Simulation summary

- NbMoS₃Se (space group No. 6): rVV10 formation energy -0.96 eV per atom
- La3IrNi2Zn3 (space group P-62m): SevenNet-0 (machine-learned potential) formation energy -0.48 eV per atom
- HT-TiPtGe (space group No. 62): DFT-LDA (remark: doubtful: it includes the strain energy of another functional's geometry) formation energy -0.85 eV per atom
- ordered HfSnS₂.₅Se₁.₅ (space group No. 6): rVV10 formation energy -0.96 eV per atom
- Hf₃TaMn₄ (space group No. 123): DFT-LDA (remark: doubtful: it includes the strain energy of another functional's geometry) formation energy -0.19 eV per atom
- Ag₂SnTe₃ (space group No. 36): DFT (PBEsol) formation energy -0.06 eV per atom
- Pb₄Cd₃S₅Te₂ (space group No. 8): PET-MAD-S 1.6 (machine-learned potential) formation energy -0.61 eV per atom
- Cs₂AgPbCl₆ (space group No. 225): SevenNet-0 (machine-learned potential) formation energy -1.39 eV per atom
- Ba3Sr5Mg (space group Imm2): AM05 (remark: doubtful: it includes the strain energy of another functional's geometry) formation energy 0.03 eV per atom
- MoNi₅ (space group No. 216): r2SCAN meta-GGA formation energy 0.06 eV per atom
- MoPt₂ (space group No. 71): vdW-DF3-opt1 (remark: doubtful: it includes the strain energy of another functional's geometry) formation energy -0.39 eV per atom
- ordered Hf₀.₆Ti₀.₄S₂ (space group No. 12), 2D form, 1-layer-thick film: PET-MAD-S 1.6+D3(BJ) (machine-learned potential) formation energy -1.68 eV per atom
- beryllium diphosphide (BeP₂) (space group No. 15): r2SCAN meta-GGA formation energy -0.40 eV per atom
- SrLa₅Au₆ (space group No. 65): r2SCAN meta-GGA formation energy -0.84 eV per atom
- LaRuNiGa2 (space group P4/nmm): MACE-MPA-0 (machine-learned potential) formation energy -0.54 eV per atom
- SrMgAu (space group Pnma): DFT-LDA (remark: doubtful: it includes the strain energy of another functional's geometry) formation energy -0.63 eV per atom
- Mn₂AlO₆ (space group No. 162): HSE06 hybrid DFT (remark: doubtful: it includes the strain energy of another functional's geometry) formation energy -1.76 eV per atom
- Ga2BP3 (space group P3m1): PET-OMat-S (machine-learned potential) formation energy -0.20 eV per atom
- YCoSb₂ (space group No. 129): MACE-MPA-0 (machine-learned potential) formation energy -0.60 eV per atom
- Sn₂PbCdS₄ (space group No. 123): r2SCAN meta-GGA formation energy -0.51 eV per atom
- KSnFI₂ (space group No. 11), 2D form, 1-layer-thick film: r²SCAN+rVV10 formation energy -1.69 eV per atom
- Nb₄SnSe₈ (space group No. 216): r2SCAN meta-GGA formation energy -0.88 eV per atom
- ordered Sn₀.₈Ge₀.₂S₀.₂Se₁.₈ (space group No. 8), 2D form, 1-layer-thick film: DFT-LDA (remark: doubtful: it includes the strain energy of another functional's geometry) formation energy -0.26 eV per atom
- ordered Mg₀.₅Cd₀.₅Se₀.₂₅Te₀.₇₅ (space group No. 6): DFT (PBEsol) formation energy -0.66 eV per atom